Computed values

According to r²SCAN+rVV10//rev-vdW-DF2, the reaction Ru(cymene)(chd)* → Ru(cyclo[C(C(CH3)2)CHCHC(CH3)CHCH])(chd)* + H* on Ru(0001) precovered with 5.7 NH per nm² (1.59 nm² cell, chd: 1,3-cyclohexadiene, cymene: p-cymene) (remark: the same calculation in rev-vdW-DF2 missed its lab check on clean surfaces' barriers; the barrier may be too high, as the path starts above the reactants' lowest state; any barrier to entering the layer is left out) has a transition-state energy referenced to the vapour-phase reactant of -0.77 eV.

According to HSE, a Ga-on-Al substitution in monoclinic ordered In0.125Al0.875N (Cm, No. 8) (alloy with ordered site occupancy, 2a crystallographic site with 4 adjacent nitrogen atoms, 1.91 Å away on average) has a nearest-neighbour Ga–N distance, charge state 0 of 1.94 angstrom and a distance of the Ga atom from the lattice site, charge 0 of 0.01 angstrom.

According to r²SCAN ΔSCF on r²SCAN+rVV10 geometries, a surface O atom (bonded to Si, and to Hf of the adsorbate; level with the adsorbate-free surface's top heavy atom) beside the adsorbed product of the step (O)2HfCl2* + H2O → (O)2HfCl(OH)* + HCl (earlier: HfCl4 binds at O-H and loses Cl as HCl, then the grafted group loses Cl as HCl to another O-H) on a-SiO2 with OH coverage of 4.1 nm⁻² (surface concentration Γ = 0.69 nm⁻²) (remark: its lab check passed, but had no case like this; one small patch, and a learned potential made the glass; the surface is metastable, as it has a lower form; the product may have lower forms) has an O 1s BE (vs. E_vac of the adsorbate-free surface, one-point calibration to experiment) of 537.35 eV, an O 1s binding energy shift relative to the substrate peak of -0.85 eV, an initial-state O 1s chemical shift referenced to the substrate signal of -0.47 eV and a final-state (screening) contribution to the O 1s binding energy shift from the substrate line of -0.38 eV.

At the HSE level, hexagonal La-Rh compound La7Rh3 (P63mc, No. 186) (relaxed using the r2SCAN functional) shows a ρ₀λ product along a (constant mean free path approximation) of 33.0 ×10⁻¹⁶ Ω m², a ρ₀λ product along c (constant mean free path approximation) of 24.0 ×10⁻¹⁶ Ω m² and a ratio λ/⟨σ⟩ of mean free path to direction-averaged conductivity (constant λ) of 29.3 ×10⁻¹⁶ Ω m².